DFT results

Crystal  Symmetry  Case  Method  Remark  Result
TiAl3  #139  Cl interstitial (Cl_i), HCl/H2 atmosphere at 1 bar per gas, in the absence of compound formation  r2SCAN  not checked against measurements  log10 of the equilibrium concentration of dissolved Cl in atoms per host atom at 100 °C -68.4; log10 of the equilibrium concentration of dissolved Cl in atoms per host atom at 400 °C -40.3; log10 of the equilibrium concentration of dissolved Cl in atoms per host atom at 800 °C -27.1
α-cristobalite SiO2(101) with 4.9 × 10¹⁴ F atoms per cm²  -  reaction Si* + F* + Si(CH3)3(OCH3)(g) → Si(OCH3)* + SiF(CH3)3(g) at a top Si atom (originally bonded to 3 O and 1 F), surface unit cell of 1.63 nm²  RPBE//r²SCAN+rVV10  not checked against measurements  ΔE_uptake of the ligand -0.19 eV
B/P co-doped amorphous silica (3 B and 2 P per 14 Si, Si28B6P4O75 supercell)  -  one CH4 molecule, transition state for passage through the bottleneck of one cell (ring of 5 Si, 2 B and 7 O), centred 1.98 Å from the nearest atom of the undeformed glass, tightest contact H to O at 2.03 Å  r²SCAN+rVV10  the glass is a bond-switching model; bonds of the glass change; counted from a lower form of the glass  harmonic wavenumber ν̃ of the 13th highest guest mode in a rigid glass matrix 330 cm-1; harmonic wavenumber ν̃ of the 14th highest guest mode in a rigid glass matrix 190 cm-1
amorphous Ga-Zn oxide (Ga:Zn = 1:1)  -  O atom (neighbours Zn at 1.94 Å (which has 3 O), Ga at 1.95 Å (5 O), Zn at 2.01 Å (4 O), Zn at 2.14 Å (3 O); 1.97 Å from the defect) at an O vacancy holding one H (charge 0; as H on metal; the missing O was bonded to 1 Ga and 3 Zn; nearest metals Zn at 1.7 Å, Zn at 2.0 Å, Ga at 2.2 Å, Zn at 2.3 Å and Ga at 3.3 Å)  r2SCAN  not checked against measurements; a learned potential made the glass; this form is never the stable one in HSE06  one-third of the trace of the ¹⁷O hyperfine tensor -79.0 MHz; ¹⁷O hyperfine principal value (smallest in magnitude) -64.0 MHz; principal ¹⁷O hyperfine coupling constant of intermediate magnitude -64.0 MHz; ¹⁷O HFC tensor principal value of greatest magnitude -107 MHz
gaseous SiBr2I2  -  name: dibromodiiodosilane  binary-encounter-Bethe (BEB) theory on Hartree-Fock orbitals with an ωB97M-V threshold  not checked against measurements  Maxwellian-averaged ionization rate coefficient at an electron temperature of 2 eV 7e-16 m³/s; Maxwellian-averaged ionization rate coefficient at an electron temperature of 3 eV 5.7e-15 m³/s; Maxwellian-averaged ionization rate coefficient at an electron temperature of 5 eV 3.5e-14 m³/s; Maxwellian-averaged ionization rate coefficient at an electron temperature of 10 eV 1.7e-13 m³/s
the intermediate in the aqueous cleavage of the Hf-O bond of Hf(OH)3-OHf(OH)3 (a cluster model of HfO2) by HF  -  3 further explicit waters, etchant at 1 mol/L, a path on which the metal first binds the new group; at this point: with the bond whole and a new group other than water on the metal  ωB97M-V/SMD//B3LYP-D4  -  Hf-O WBO (bond to leaving group) 0.44; central Hf atomic charge (IAO) 1.73 e; net atomic charge of the leaving O from IAO population analysis -0.82 e; Hf–F Wiberg index for the newly created bond 0.61
bare (0001) face of ruthenium  -  H2O adsorbed on a full inhibitor layer of butanal (bound by butanal → C4H7O* + ½ H2; 3.8 per nm²), 1.57 nm² slab cell, gas phase at 10 Pa  transition-state theory on rev-vdW-DF2//r²SCAN+rVV10  r2SCAN+rVV10 missed its lab check on layers' densities and losses; includes a rearrangement of the surface  log10(equilibrium coverage) of the molecularly adsorbed species at 250 °C, as a fraction of sites and with reactions neglected -9.5
gas-phase dissociative ionization e⁻ + GeMe3(OSiMe3) → GeMe2(OSiMe3)⁺ + CH3 + 2 e⁻  -  -  r²SCAN-D4//ωB97X-D3(BJ)  not checked against measurements  minimum energy thermochemically required for the reaction at 0 K 9.40 eV
non-crystalline In–Ga–Zn oxide with [In]:[Ga]:[Zn] = 1:1:2  -  O atom (bonded to 2 In, 1 Ga and 1 Zn; 2.96 Å from the defect) at an O vacancy holding one H (charge +1; as H on metal; the missing O was bonded to 1 Ga and 2 Zn; nearest metals Zn at 1.7 Å, Zn at 1.8 Å, Ga at 2.6 Å, Zn at 3.1 Å and Ga at 3.2 Å)  HSE06 on r²SCAN geometries  such values missed their lab check; a learned potential made the glass  electric quadrupole coupling constant C_Q of the O-17 nucleus 4.60 MHz
interstitial O in a stack of orthorhombic Hf0.5Zr0.5O2 between TiN(111) electrodes with 5.6 more O per nm²  -  1.2 Å from the outermost electrode layer at interface 1, areal density 6.3×10¹³ cm⁻²  LAK  one site in one model; the defect moves or rebonds away from this site  Bader electron transfer from the defect to the electrode -0.02; net Bader charge of the O atom -1.41 e
monoclinic HfO2  -  Ir at the Hf position (Ir_Hf), total magnetic moment 1 μB for q = -2 and 0 μB for q = -3  r2SCAN  one charge is never the lowest (negative U); such energies were too low in their lab check  vertical emission energy for radiative electron capture at charge state -2 0.42 eV; vertical absorption energy for exciting an electron from the defect at charge -3 to the conduction band 2.13 eV
ordered GeSe0.75S0.25  #2  Cr interstitial (Cr_i), ordered alloy  r²SCAN+rVV10 with HSE06 band edges  a lower state may be missing; a charge may not be stable; a further charge may be stable  q_max (stable charge states) 3 e